With optB86b-vdW, we obtain for a neutral Ca vacancy in Ca3Ag3PAs2 (P3) (27-atom cell, from the pure elements) (remark: doubtful: it includes the strain energy of another functional's geometry) a formation enthalpy of 3.72 eV.
With GGA-PBE, we obtain for neutral Vac_Te in a sheet of HfSeTe (under +4.8% of biaxial strain in its plane, 36-atom cell, from the pure elements) a formation enthalpy of 2.17 eV.
Calculations on neutral Vac_Si (site 4 of 4) in monoclinic ordered Sn0.2Si0.8C (Cm) (30-atom cell, from the pure elements) with GGA-PBEsol yield a formation enthalpy of 8.21 eV.
With r2SCAN+rVV10, we obtain for neutral Vac_S (site 1 of 3) in trigonal HfSnS3Se (P3m1) (24-atom cell, from the pure elements) (remark: doubtful: it includes the strain energy of another functional's geometry) a formation enthalpy of 2.10 eV.
With GGA-PBEsol, we obtain for a neutral In vacancy (site 2 of 2) in In2Ga3AlP6 (P1) (24-atom cell, from the pure elements) (remark: doubtful: it includes the strain energy of another functional's geometry) a formation enthalpy of 4.11 eV.
With PET-OMat-S (machine-learned potential), we obtain for neutral Vac_Cd in cubic ordered CdSe0.75S0.25 (P-43m) (32-atom cell, from the pure elements) a formation enthalpy of 3.39 eV.
Calculations on neutral Mg_Ca (6-fold site) in trigonal Ca2Mg4AsBi3 (P3m1) (30-atom cell, from the pure elements) with GGA-PBEsol yield a formation enthalpy of 1.74 eV.
Calculations on neutral O_i in tetragonal Zr2N (P42/mnm) (24-atom cell, Zr-rich) with TPSS (remark: doubtful: it includes the strain energy of another functional's geometry) yield a formation enthalpy of -4.58 eV.
Calculations on a neutral Sn vacancy in Rh2CdSn (Fm-3m) (32-atom cell, from the pure elements) with WC (remark: doubtful: it includes the strain energy of another functional's geometry) yield a formation enthalpy of 2.67 eV.
With GGA-PBE, we obtain for a neutral Zn vacancy in Mg3ZnO4 (Pm-3m) (32-atom cell, from the pure elements) a formation enthalpy of 3.67 eV.
With LDA, we obtain for neutral Vac_Al in hexagonal InAlO3 (P63/mmc) (30-atom cell, from the pure elements) (remark: doubtful: it includes the strain energy of another functional's geometry) a formation enthalpy of 12.33 eV.
Calculations on neutral Nb_Ta in cubic ordered Ta0.5Nb0.5Co2 (F-43m) (24-atom cell, from the pure elements) with GGA-PBE yield a formation enthalpy of 0.16 eV.
Calculations on neutral Vac_Al (site 2 of 3) in monoclinic ScAl3O6 (Cm) (30-atom cell, from the pure elements) with MACE-MPA-0 (machine-learned potential) yield a formation enthalpy of 10.92 eV.
Calculations on neutral Vac_P (site 1 of 2) in monoclinic ordered AlP0.8As0.2 (Cm) (30-atom cell, from the pure elements) with PET-OMat-S (machine-learned potential) yield a formation enthalpy of 3.91 eV.
Calculations on neutral H_i in orthorhombic GaAl2N3 (Immm) (30-atom cell, from the pure elements) with GGA-PBE yield a formation enthalpy of 3.46 eV.
Calculations on neutral Vac_Sb in breithauptite (NiSb) (P63/mmc) (48-atom cell, Sb-rich) with GGA-PBE yield a formation enthalpy of 1.97 eV.
Calculations on neutral Vac_B (3-fold site) in trigonal B2NP (P3m1) (36-atom cell, from the pure elements) with GGA-PBE yield a formation enthalpy of -0.01 eV.
With LAK, we obtain for a neutral C vacancy (site 2 of 3) in Ti2Mo2C3 (R3m) (28-atom cell, from the pure elements) (remark: doubtful: it includes the strain energy of another functional's geometry) a formation enthalpy of 1.28 eV.
With PET-OMAD-S (machine-learned potential), we obtain for neutral Cu_Sn in tetragonal SnCuO2 (P4mm) (32-atom cell, from the pure elements) (remark: doubtful: it includes the strain energy of another functional's geometry) a formation enthalpy of 1.88 eV.
Calculations on neutral Ta_Ru in tetragonal TaRuN (P4/nmm) (24-atom cell, from the pure elements) with PET-MAD-S 1.6 (machine-learned potential) yield a formation enthalpy of -1.49 eV.
With PET-OMat-S (machine-learned potential), we obtain for neutral Ar_i in orthorhombic SrGa2Se4 (Cccm) (28-atom cell, from the pure elements) a formation enthalpy of 0.86 eV.
With MACE-MPA-0 (machine-learned potential), we obtain for neutral Vac_Te (site 1 of 3) in triclinic ordered CdSe0.5Te0.5 (P1) (24-atom cell, from the pure elements) a formation enthalpy of 2.37 eV.
With r2SCAN+D3(BJ), we obtain for neutral Vac_W (site 1 of 2) in trigonal ordered W0.5Mo0.5S1.25Se0.75 (P3m1) (36-atom cell, from the pure elements) a formation enthalpy of 6.37 eV.
Calculations on a neutral Co vacancy in CoCu5 (R-3m) (24-atom cell, Cu-rich) with GGA-PBEsol yield a formation enthalpy of 2.92 eV.
With GGA-PBE, we obtain for neutral Vac_Al (site 4 of 5) in rhombohedral Al5N2PAs2 (R3m) (30-atom cell, from the pure elements) (remark: doubtful) a formation enthalpy of 2.18 eV.
Calculations on neutral Vac_O (3-fold site) in monoclinic InCu7O4 (C2/m) (24-atom cell, from the pure elements) with SevenNet-l3i5 (machine-learned potential) (remark: doubtful: it relaxed to a cell whose proportions differ from the given one's by over 8%) yield a formation enthalpy of 2.20 eV.
Calculations on neutral Ge_Si in monoclinic GeSi2O6 (C2) (36-atom cell, from the pure elements) with r²SCAN yield a formation enthalpy of 3.82 eV.
Calculations on a neutral Ge-on-Te antisite (site 1 of 4) in SnGe4STe4 (Cm) (30-atom cell, from the pure elements) with r²SCAN (remark: doubtful: it includes the strain energy of another functional's geometry) yield a formation enthalpy of 1.81 eV.
With GGA-PBE, we obtain for neutral B_i in hexagonal Ru2B3 (P63/mmc) (40-atom cell, Ru-rich) a formation enthalpy of 2.34 eV.
Calculations on a neutral Se vacancy (site 1 of 3) in In3GaSe3S (P3m1) (32-atom cell, from the pure elements) with PBE+D3(BJ) yield a formation enthalpy of 2.06 eV.
With SevenNet-0 (machine-learned potential), we obtain for neutral Vac_Si in rhombohedral ordered Ge0.75Si0.25 (R-3m) (72-atom cell, Si-rich) a formation enthalpy of 1.60 eV.
Calculations on neutral Vac_O (3-fold site) in fergusonite YNbO4 (24-atom cell, from the pure elements) with MACE-MPA-0+D3(BJ) (machine-learned potential) yield a formation enthalpy of 5.89 eV.